Computed values

compound & space group & system & method & remark & result \\
\hline
amorphous In-Ga oxide (In:Ga = 1:5) & - & Ga atom (bonded to 5 O; to 4 O without the defect; 2.44 Å from the defect) at an O vacancy (charge +2; the missing O was bonded to 3 Ga; nearest metals Ga at 1.7 Å, Ga at 2.1 Å, Ga at 2.2 Å, Ga at 2.4 Å and Ga at 3.2 Å) & HSE06 on r²SCAN geometries & such values missed their lab check; a learned potential made the glass & NQCC C_Q for Ga-71 -9.6 MHz \\
non-crystalline In-Ga oxide of metal composition In:Ga = 1:1 & - & O atom (bonded to 2 In and 2 Ga; 2.51 Å from the defect) at an O vacancy holding one H (charge -1; as H on metal; the missing O was bonded to 3 In and 1 Ga; nearest metals In at 2.0 Å, Ga at 2.1 Å, In at 2.2 Å, In at 2.4 Å and Ga at 3.2 Å) & HSE06 on r²SCAN geometries & such values missed their lab check; a learned potential made the glass; it may ionize in a larger cell; metals trap two of the electrons, and in HSE06 such forms are almost never as stable as charge +1 & C_Q (e²qQ/h) of ¹⁷O 3.25 MHz \\
C & Fd-3m & F on C's site, charge -2, spin 1/2, about Cs symmetry, nucleus: C with 3 C at 1.46 to 1.48 Å, with the most spin & r²SCAN on HSE06 geometries & - & Voronoi atomic spin population ρ 0.577 electrons \\
polar orthorhombic ZrO2 (space group 29) with cation-site Ca at 3.12% and compensating O vacancies on 1.56% of the O sublattice & - & (001) growth plane, +3% biaxial strain, disorder represented by a single quasi-random Zr31CaO63 supercell & GGA-PBEsol & not checked against measurements & lattice parameter a 5.417 Å; lattice parameter b 5.206 Å; c 5.004 Å \\
Si0.5Ge0.5(100)(2×1) with one H per dimer atom & - & etch step (*Ge)2SiF2 + HF(g) + H2O(g) → (*Ge)SiF3 + *GeH + H2O(g) (HF breaking the Si-Ge back bond, with H2O as the proton's relay; once the site has reacted with 1 HF), initial bond lengths at one Si site: Si–F 1.60 and 1.60 Å, Si–Ge 2.37 and 2.37 Å, cell area 1.22 nm² & r²SCAN+rVV10 & one random arrangement of the alloy & new silicon–fluorine bond length in the product 1.59 Å; new germanium–hydrogen bond length in the product 1.54 Å \\
non-crystalline In–Ga–Zn oxide with [In]:[Ga]:[Zn] = 1:3:6 & - & O atom (neighbours Ga at 1.87 Å (which has 4 O), Zn at 1.98 Å (4 O), Ga at 2.21 Å (4 O), Zn at 2.21 Å (4 O), Zn at 2.49 Å (5 O); 2.88 Å from the defect) at an O vacancy (charge +1; the missing O was bonded to 1 Ga and 2 Zn; nearest metals Zn at 1.8 Å, Ga at 1.8 Å, Ga at 2.8 Å, Zn at 2.9 Å and Zn at 3.4 Å) & r²SCAN & not checked against measurements; a learned potential made the glass; it may ionize in a larger cell; this form is never the stable one in HSE06 & isotropic hyperfine interaction constant of the ¹⁷O nucleus -64.6 MHz; principal ¹⁷O hyperfine coupling constant of smallest magnitude -58.1 MHz; intermediate-magnitude ¹⁷O A-tensor principal component -58.4 MHz; principal ¹⁷O HFCC (largest in magnitude) -77.4 MHz \\
Ru(TMM)(CO)3/O2/CH3OH ABC-type thermal ALD process for Ru on Ru(0001) & - & doses: 10 Pa for 2 s then 100 Pa for 10 s then 100 Pa for 10 s, with 5 s purges, tmm: trimethylenemethane & a mean-field microkinetic model on rev-vdW-DF2 (worse than guessing on published processes) & this model missed its lab check; the model has no sink for the precursor's carbon, so any that stays limits growth; self-limited growth; the precursor alone deposits more if its residues can form a compound & net Ru growth per cycle at 400 °C 2.9 atoms/nm² \\
low-k organosilicate glass (SiCOH) with a 2:3 CH3:Si ratio (Si27C18O45H54 supercell) & - & reaction Si-CH3 + CH3OH → Si-OCH3 + CH4 of one molecule with one Si-CH3 bond, at one 1.84 Å bond picked for a low transition state and for a low product, with the attacked Si bonded to 3 O and 1 C, and the leaving C to 3 H and 1 Si at angles of 109°, 112° and 112° to the bond, at the transition state & r²SCAN+rVV10 & the glass is a bond-switching model & partial charge of the attacked silicon from Bader analysis 3.20 e; Bader charge of the leaving carbon -0.58 e; q_Bader(O of the molecule) -1.33 e; Bader charge of the transferred hydrogen 0.56 e \\